First-principles data

| crystal | symmetry | system | functional | remark | result |
|---|---|---|---|---|---|
| Sr2Pd4In3Ga | P-4m2 | Y substituting for Sr, 1 in 8 | SOGGA | - | density of states N(E) averaged over approximately E_F ± 0.4 eV 0.510 states/eV per atom |
| TaNb | #227 | - | DFT-HSE06 | - | density of states N(E) averaged over approximately E_F ± 0.4 eV 1.151 states/eV per atom |
| lutetium scandate | #194 | - | DFT-HSE06 | - | calculated largest energy gap near the Fermi level 4.802 eV; calculated highest occupied to lowest unoccupied eigenvalue gap 4.802 eV |
| Sr2MgAg | P4/mmm | (110) surface, 5.5 Å film | PET-OMat-S (machine-learned potential) | - | surface energy per unit area 0.36 J m⁻² |
| Ir2CoPt | R3m | - | DFT-PBEsol | - | density of states N(E) averaged over approximately E_F ± 0.4 eV 1.186 states/eV per atom; DOS spin polarization near E_F -16.30 %; largest atomic spin magnetic moment 1.627 Bohr magnetons |
| (110) ScAg4 surface | #87 | slab thickness = 13.8 Å | DFT-r2SCAN | - | density of states N(E) averaged over approximately E_F ± 0.2 eV 0.533 states/eV per atom |
| HfSb | P213 | Nb substituting for Hf, 1 in 16 | r2SCAN+SOC | - | density of states N(E) averaged over approximately E_F ± 0.4 eV 0.386 states/eV per atom |
| BaPt4Pd8 | C2/m | neutral Pd vacancy (10-fold site), 26-atom cell, from the pure elements | rMS-RPBEl | doubtful: it includes the strain energy of another functional's geometry | formation energy E_f 1.11 eV |
| Zr5GaSn2 | #15 | neutral Zr vacancy (6-fold site), relative to the pure elements, supercell of 32 atoms | PET-OMat-S (machine-learned potential) | - | formation energy E_f 1.66 eV |
| (010) PbCd3S4 surface | #8 | slab thickness = 10.5 Å | DFT-r2SCAN | - | CBM depth below vacuum 3.61 eV |
| HgPbGe4Se4Te2 | #8 | - | DFT-r2SCAN | - | calculated energy gap 0.00 eV |
| Hf6NS | #163 | neutral N vacancy, 32 atoms per supercell | DFT-PBEsol | - | density of states N(E) averaged over approximately E_F ± 0.4 eV 0.541 states/eV per atom |
| CdIn4P4S | R3m | Ge substituting for In (site 4 of 4), 1 in 16 | HISS | - | calculated highest occupied to lowest unoccupied eigenvalue gap 0.000 eV |
| PtPd8Sn2 | Immm | (001) surface, 17.8 Å film | DFT (LDA) | - | electron work function 5.04 eV |
| NbMnFeAl | #216 | - | DFT-PBEsol | - | formation enthalpy -0.32 eV per atom |
| Mg2ZnO3 | Ama2 | (010) surface, 11.9 Å film | DFT-r2SCAN | - | calculated energy gap 2.58 eV |